First-principles data

| Crystal | Space group | Method | N(E) within ~0.4 eV of EF [states/eV per atom] |
|---|---|---|---|
| YZrP2 | No. 166 | r2SCAN | 0.352 |